Calculated properties

Task: estimate the AK13 result for InGa6P7 (R3m) (+2% biaxial strain in the (0001) plane).
Answer: calculated energy gap 1.84 eV

Q: What does DFT-r2SCAN give for intermetallic ZnYSn2 (I4/mmm) (remark: without LO-TO splitting)?
A: The top zone-centre optical mode is 178 1/cm.

Q: What does DFT-PBEsol give for GdRbO2 (gadolinium rubidium oxide) (R-3m) (remark: without LO-TO splitting)?
A: The top zone-centre optical mode is 482 1/cm.

Q: What does rev-vdW-DF2 give for intermetallic Sc3PtNi2 (P4/mmm)?
A: The ΔE_f is -0.77 eV per atom.

Q: What does DFT-r2SCAN give for 2H-indium arsenide (biaxial ε_∥ = -1.5%, (0001) plane)?
A: The E_strain is 5.175 meV/atom and the mean in-plane stress σ_∥ (positive = tensile) is -1.968 GPa.

Task: estimate the DFT-HSE06 result for Mn2YBiO6 (manganese yttrium bismuth oxide) (R3) (lattice fixed to that of Mg2YBiO6).
Answer: calculated energy gap 0.47 eV

Q: What does DFT-HSE06 give for BeCu2SnSe2S2 (C2)?
A: The mean atomic volume is 20.1 Å^3/atom.

Measurements on Al2Si2O7 (phase not stated) find a formation enthalpy of -767.5 kcal/mol (298 K).
Q: What does optB88-vdW give for Al2Si2O7 (C2/m)?
A: The ΔE_f is -3.12 eV per atom.

Task: estimate the HSE12s result for FeCo4Zn3 (P4/mmm).
Answer: calculated energy gap 0.00 eV

Task: estimate the PET-OMat-S (machine-learned potential) result for intermetallic Zn3Al (Pm-3m).
Answer: ΔE_f 0.02 eV per atom

Task: estimate the MACE-MPA-0 (machine-learned potential) result for MgSc2HfO6 (magnesium scandium hafnium oxide) (R3).
Answer: softest optical mode frequency at q = 0 (negative if unstable) 164.2 1/cm

Task: estimate the GAM result for CuHg2GaSe4 (copper mercury gallium selenide) (I-4).
Answer: ΔE_f -0.23 eV per atom

Task: estimate the DFT-HSE06 result for tricopper silicide (P63/mmc).
Answer: mean atomic volume 12.0 Å^3/atom

Task: estimate the DFT-HSE06 result for Cd2La3In (P4/mmm).
Answer: calculated energy gap 0.00 eV

Q: What does DFT-r2SCAN give for Sr2BiI (strontium bismuth iodide) (R-3m)?
A: The Debye temperature from elastic wave velocities is 155.6 K.

Q: What does EAM (force field) give for intermetallic PtAu4 (I4/m) ((100) plane strained biaxially by +1.5%, remaining dimensions unchanged)?
A: The softest optical mode frequency at q = 0 (negative if unstable) is 50.49 1/cm.

Q: What does DFT-HSE06 give for intermetallic Mg4Ag3In (P4/mmm)?
A: The softest optical mode frequency at q = 0 (negative if unstable) is 64.61 1/cm.

When LuTaO4 (phase not stated) is measured, the density is 9.75 g/cm³.
Task: estimate the DFT-r2SCAN result for lutetium tantalate (I41/a).
Answer: D_calc 9.736 g/cm³, average nearest-neighbor distance ⟨d_NN⟩ 1.954 angstrom, length of lattice vector a 5.147 angstrom, length of lattice vector c 10.81 angstrom and shortest distance between tantalum and a neighbouring atom 1.886 angstrom

Q: What does DFT-PBEsol give for Fr2Cs3HBr4 (Cm) (remark: doubtful: the cell and its end members may not have kept one structure)?
A: The mixing energy relative to Fr5HBr4 and Cs5HBr4 in the I4/m structure is 0.761 meV/atom.

Q: What does AM05 give for Ca3MgRh4N4 (calcium magnesium rhodium nitride) (I-42m)?
A: The calculated energy gap is 0.00 eV.

Q: What does SG4 give for Cd2Zn2S3Te (R3m) (biaxial ε_∥ = -2%, (0001) plane)?
A: The softest optical mode frequency at q = 0 (negative if unstable) is 17.63 1/cm.

Task: estimate the N12-SX result for MgPt2Ga (P4/mmm).
Answer: calculated energy gap 0.00 eV

Task: estimate the DFT-r2SCAN result for intermetallic ScAgGa (P-6m2).
Answer: resistivity–mean free path product in the basal plane 16.53 10⁻¹⁶ Ω m² and ρ_0λ along c 6.473 10⁻¹⁶ Ω m²

Q: What does DFT-PBEsol give for BaCuZnAs2 (barium copper zinc arsenide) (I-4m2)?
A: The calculated energy gap is 0.00 eV.

Task: estimate the r2SCAN+D3(BJ) result for LiAgGa2Te4 (I-4) (remark: doubtful: it includes the strain energy of another functional's geometry).
Answer: mixing energy relative to LiGaTe2 and AgGaTe2 in the I-42d structure -0.318 meV/atom

Task: estimate the WC result for GaAl5SbAs5 (P3m1) (-1.5% biaxial strain in the (0001) plane).
Answer: E_strain 5.324 meV/atom and mean in-plane stress σ_∥ (positive = tensile) -2.393 GPa

Task: estimate the PET-OMAD-S (machine-learned potential) result for ordered Hf0.5Zr0.5Ge (Pm).
Answer: Γ-point frequency of the computational cell's topmost phonon branch 254.1 1/cm and mixing energy relative to ZrGe and HfGe in the Cmcm structure -0.612 meV/atom

Task: estimate the BEEF-vdW result for platinum digermanide (Fm-3m).
Answer: softest optical mode frequency at q = 0 (negative if unstable) 148.6 1/cm

Task: estimate the DFT-HSE06 result for Hf5Hg (P4/mmm).
Answer: mean atomic volume 22.3 Å^3/atom

Task: estimate the r2SCAN+D4 result for MgCd2BeTe4 (magnesium cadmium beryllium telluride) (Pm).
Answer: effective mass of electrons 0.15 mₑ

Task: estimate the OFR2 result for Al3BAs3Sb (P3m1) (on the lattice of Al3BP3Sb).
Answer: density of electronic states g(E) within roughly 0.2 eV on either side of the Fermi level 0.124 states/eV per atom

Q: What does DFT-r2SCAN give for LuIr3B2 (lutetium iridium boride) (P6/mmm)?
A: The ρ_0λ along c is 9.075 10⁻¹⁶ Ω m².